Calculated properties

formula & space group & system & method & remark & result \\
\hline
SiH₃-H + ClO⁻ reaction (Si–H oxidation in water) & - & 3 additional explicit water molecules, 1 M etchant, stepwise oxidation & DLPNO-CCSD(T)/CBS//B3LYP-D4 plus ωB97M-V/SMD solvation & this method missed its lab check; the change with temperature is unreliable; only the oxidant's O transfer was searched, and its Cl transfer may be much faster & log10 of the reaction rate per bond in 1/s from the Eyring equation at 80 °C with 1 M etchant -1.5 \\
Al-P bond breaking by H₃PO₄(aq) in AlP modeled as an AlCl₂(H₂O)-PH₂ cluster & - & plus 3 explicit H2O, etchant conc. 1 M, route beginning with attachment of the incoming group to the metal & ωB97M-V/SMD//B3LYP-D4 & this method missed its lab check; no saddle was found, so a constrained structure stands in for it; includes the metal's uptake of water; the metal may hold too few waters & E_elec rel. to isolated reactants (TS4, Al-P breaking) -158.8 kJ/mol \\
hexagonal La₂O₃ & - & defect pair of a Zr dopant on a La site and a F dopant on an O site, charge -1, spin 1/2, on the O site with 6 La at a mean 2.73 Å, about C1 symmetry, nucleus: O with 4 La at 2.31 to 2.38 Å, 2.38 Å from the atom with the most spin & DD-PBE0 on HSE06 geometries & the cell is far too small for this state & ¹⁷O Fermi contact term -2.09 MHz; anisotropic part b of the ¹⁷O hyperfine interaction (A∥ = a_iso + 2b) -3.76 MHz; CQ(¹⁷O) 0.91 MHz; spin density integrated over the atom's Voronoi cell 0.073 electrons \\
bare Cu(111) & - & Al atom (in AlCl2; bonded to 2 Cl, and to 3 Cu of the surface) of the adsorbed product of the step AlCl3 → AlCl2* + Cl*, coverage 1.14 per nm² & r2SCAN ΔSCF on r2SCAN+rVV10 geometries & not checked against measurements; the product may have lower forms & Al 2p3/2 BE shift from Al with 3 bonded Cl neighbors in AlCl₃ vapor (WF of the adsorbate-free surface added) -4.23 eV; Al 2p3/2 binding-energy shift excluding final-state relaxation, with the pre-adsorption surface work function added (reference: Al bonded to 3 Cl in gas-phase AlCl₃) -1.01 eV; final-state (FS) term of the Al 2p3/2 CLS (ref. Al bound to 3 Cl in AlCl₃ gas, adsorbate-free surface WF added) -3.22 eV \\
a 6-layer stack of MoS2 in AbA BcB AbA BcB CaC AbA stacking & - & sites lettered from the bottom, anions in capitals & HSE06 on r2SCAN+rVV10 geometries & not checked against measurements & theoretical bandgap 1.46 eV \\
hydroxylated α-Al2O3(1-102), with 4.1 terminal OH and 4.1 bridging OH per nm² & - & ordered monolayer of the aminosilane C12H29NSi (O-H* + R-SiMe2(NMe2) → O-SiMe2R* + HNMe2, R = octyl), 2.74 molecules per nm², 2 per cell & r2SCAN+rVV10 on rev-vdW-DF2 geometries & not checked against measurements & energy of reaction per attached molecule starting from the unfunctionalised substrate and the gas (negative if downhill) -1.36 eV \\
low-cristobalite SiO₂ (101) facet carrying trimethylsilyloxy groups at 2.4/nm² and OH at 2.4/nm² & - & N atom (in a molecule with no bond to the surface; bonded to 2 C and Sn; accepting an H bond from O) of intact adsorbed Sn(NMe2)4, coverage = 0.61/nm2 & r2SCAN ΔSCF on r2SCAN+rVV10 geometries & its lab check passed, but had no case like this; one of several forms of this termination; at best metastable, as a reacted form is lower & N 1s core ionization energy (relative to the vacuum level of the surface with no adsorbate, calibrated using one experimental peak) 403.32 eV \\
(111)-oriented TiN with O on every N site of the next growth layer and H attached to one of every three such O atoms & - & C atom (in C2H6In; bonded to 3 H and In; one of 2 alike) of the adsorbed product of the step O-H* + InMe3 → O-InMe2* + CH4, coverage = 1.08/nm2 & RPBE ΔSCF on r2SCAN+rVV10 geometries & not checked against measurements; an idealized termination; the product may have lower forms; the hole is probably overscreened in this small cell & ΔBE(C 1s) vs. C bonded to 3 H and In in InMe3(g) (adsorbate-free surface work function added) -1.58 eV \\
monoclinic HfO2 & P21/c & vanadium (V, which isn't a vacancy) on Hf's site, charge 0, spin 1/2, about C1 symmetry, nucleus: O with 1 V at 1.88 Å and 2 Hf at 2.10 to 2.17 Å, 1.88 Å from the atom with the most spin & DD-PBE0 on HSE06 geometries & - & ¹⁷O Fermi contact term 5.86 MHz; anisotropic part b of the ¹⁷O hyperfine interaction (A∥ = a_iso + 2b) -4.79 MHz; CQ(¹⁷O) -2.84 MHz; spin density integrated over the atom's Voronoi cell -0.006 electrons \\
amorphous oxide of In and Zn in the atomic ratio 1:5 & - & Zn atom (bonded to 3 O; to 4 O without the defect; 1.67 Å from the defect) at an O vacancy (charge 0; the missing O was bonded to 4 Zn; nearest metals Zn at 1.7 Å, Zn at 1.7 Å, Zn at 1.8 Å, Zn at 2.4 Å and Zn at 3.2 Å) & DFT (r2SCAN) & not checked against measurements; a learned potential made the glass; with the core hole its sign may differ & initial-state Zn 1s core-level binding energy shift relative to the Zn average in the defect-free film 0.74 eV; initial-state Zn 1s core-level shift (CLS) from the same atom's binding energy in the pristine structure 0.64 eV \\
tetragonal HfO₂:Ba,W (P42/nmc, 3.12% Ba and 3.12% W relative to all cations) & - & fully relaxed, single Hf₃₀BaWO₆₄ SQS & DFT-PBEsol & the same calculation in r2SCAN+rVV10 missed its lab check; the tetragonal cell is distorted, and is tetragonal only on average & relative energy with respect to the ferroelectric Pca2_1 phase 38.9 meV per formula unit \\
wurtzite AlN & P6₃mc, no. 186 & defect pair of a Li dopant on an Al site and a Ga dopant on an Al site, charge -1, spin 1/2, about Cs symmetry, nucleus: N with 4 Al at 1.89 to 1.91 Å, 2.88 Å from the atom with the most spin, mean of 2 alike & PBEsol on HSE06 geometries & - & isotropic part of the nitrogen-14 hyperfine tensor 2.68 MHz; ¹⁴N anisotropic hyperfine constant b (A∥ = a + 2b) 2.52 MHz; CQ(¹⁴N) 0.20 MHz; spin density integrated over the atom's Voronoi cell 0.047 electrons \\